First-principles data

[PBEsol on HSE06 geometries] crystalline Ge(001) with a nitrided GeO2 overlayer, model's 6 Ge atoms bonded to two Ge and two O in the Ge in a stack (remark: atoms' shifts narrowly missed their lab check; one small model of the interface): ⟨ΔE_B⟩ of Ge 2p (initial state, zero at the mean line inside the Ge) = 0.10 eV, lowest initial-state shift ΔE_B of the Ge 2p level relative to its mean in the interior of the germanium = -0.03 eV, highest Ge 2p binding energy shift in the initial-state approximation, referenced to the average inside the germanium = 0.18 eV
[r²SCAN with semicore states] amorphous In-Ga-Zn oxide (In:Ga:Zn = 10:1:1), In atom (bonded to 5 O at 2.03 to 2.19 Å), defect-free, quenched sample 3 (remark: such values missed their lab check, which had only other elements; a learned potential made the glass): ¹¹⁵In quadrupolar coupling constant C_Q = 293 MHz
[RPBE on rescaled r²SCAN geometries] Cu [Fm-3m], Cl-S pair (Cl on Cu's site and S on Cu's site), 108-site supercell (remark: not checked against measurements; the two sharing one site, which wasn't tried, may be lower; the interaction reaches far, so further shells and periodic images may matter; only an order of magnitude, with no vibrational entropy): log10 of the equilibrium association constant K = [XY]/([X][Y]) in dilute solution at 100 °C (pair and free-solute concentrations per host atom) = 6.7, log10 of the equilibrium association constant K = [XY]/([X][Y]) in dilute solution at 400 °C (pair and free-solute concentrations per host atom) = 4.2
[HSE06 ΔSCF on r²SCAN+rVV10 geometries] ZrO2(-111) (monoclinic, clean surface), surface Zr atom (bonded to 6 O, and to 2 F of the adsorbate; 0.4 Å below the adsorbate-free surface's top heavy atom) beside reacted XeF2 (split into Xe (on Zr) and 2 × F (on Zr)), surface coverage 0.75 nm⁻² (remark: its lab check passed, but had no case like this; other products may be lower; less sure for a transition metal in a compound): Zr 3d5/2 BE shift from the substrate signal = 0.11 eV
[harmonic transition-state theory on r²SCAN+rVV10//rev-vdW-DF2] the reaction Ni(CH2CHCH)(Cp)* → Ni(Cp)* + CH2CHCH* on Ni/Si-terminated NiSi(111) (remark: the same calculation in rev-vdW-DF2 missed its lab check on barriers): 200 °C forward rate constant, log10(k/s⁻¹) = 7.1, 300 °C forward rate constant, log10(k/s⁻¹) = 8.1, 400 °C forward rate constant, log10(k/s⁻¹) = 8.8, base-10 logarithm of the per-site reverse rate constant in s⁻¹ at 300 °C and unit coverages = 1.1
[DFT (r2SCAN)] amorphous InGaZnO4 quenched at 3 K/ps, In atom (bonded to 5 O; 3.03 Å from the defect) at interstitial H (charge +1; as a hydroxyl; nearest metals Ga at 2.3 Å, Ga at 2.7 Å, In at 2.8 Å, Zn at 2.9 Å and In at 3.0 Å) (remark: not checked against measurements; a learned potential made the glass; includes a lasting rearrangement of the glass; without the cell's charged background, about 0.2 eV higher per unit of positive charge; with the core hole its sign may differ): initial-state In 1s core-level shift (CLS) from the mean In binding energy in the defect-free film = -0.06 eV, ΔE_B(In 1s, initial state) with respect to the same site in the defect-free cell = 0.04 eV
[PBE0-D4//rev-vdW-DF2] TiBr4 (solid), molecular crystal, space group Pa-3, 8 formula units per primitive cell (remark: the same calculation in rev-vdW-DF2 missed its lab check on differences between like compounds; melting and decomposition are ignored): log10 of the vapor pressure in Pa at -50 °C = -2.5, log10 of the vapor pressure in Pa at 0 °C = 0.5, log10 of the vapor pressure in Pa at 25 °C = 1.6, log10 of the vapor pressure in Pa at 50 °C = 2.5, sublimation point at 1 Torr = 313 K
[scalar-relativistic Hartree-Fock] isolated neutral Ne–Ge diatomic system, lowest-energy state found, zero impact parameter, as a function of c.m. collision energy (remark: not checked against measurements): closest-approach distance at 1000 eV = 0.4299 Å, closest-approach distance at 3000 eV = 0.282 Å